First-principles data

GeBi4Te7 in P-3m1 by rev-vdW-DF2 => volume 33.3 Å3/atom
NbTa2PS10 in Pmm2, 1.5 GPa by GGA-PBE (remark: doubtful: the cells may differ in a second way, such as a distortion that only some of them made, so their differences needn't come from the stated change) => D(E) averaged from about 0.4 eV below to about 0.4 eV above EF 0.393 states/eV per atom
Pt2GeSi in Pmc21, +2% biaxial strain in the (001) plane by MACE-MPA-0 (machine-learned potential) => volume 16.3 Å3/atom
SrCsBr3 in P1, 2 GPa by PBE+D3(BJ) => average electron effective mass 0.36 m_0
W3TaSi8 in C2/m, +1% axial strain in the [100] direction by GGA-PBE => first-shell W bond distance (max.) 2.688 Å, ⟨ε⊥⟩ -0.182 %
InScSTe2, sheet, +2% biaxial strain in its plane by DFT-LDA (remark: without LO-TO splitting) => highest phonon wavenumber at q = 0 (without LO–TO splitting) 264 1/cm
InCuB2C2 in P-3m1 by PET-OMat-S (machine-learned potential) => volume 10.6 Å3/atom
YLuAl2O6 in I-42m by MACE-MPA-0 (machine-learned potential) => volume 10.1 Å3/atom
Al2Ga3As5 in I-4m2 by GGA-PBE (remark: doubtful) => mean electronic dielectric constant ε∞ 12.87, static refractive index n(0) averaged over directions 3.588 [experimental value: Al0.4Ga0.6As (alloy, F-43m): refractive index 4.1 (at 457.9 nm)]
Al4N3As in Amm2 by GGA-PBE => density 3.514 g/cm³, mean nearest-neighbour distance 1.986 Å, a-axis lattice constant 3.261 Å, b 6.802 Å, c-axis lattice parameter 9.580 Å, avg. NN distance at the N site (4 neighbors) 1.983 Å
NaTl-type ZnLi in Fd-3m by SevenNet-l3i5 (machine-learned potential) => formation energy from the elements -0.22 eV per atom
PdTe2 in Pa-3 by DFT-LDA (remark: doubtful: it includes the strain energy of another functional's geometry) => formation energy from the elements -0.28 eV per atom [experimental value: PdTe2 (P-3m1): formation enthalpy -75.75 kJ/mol (298.15 K, solution calorimetry)]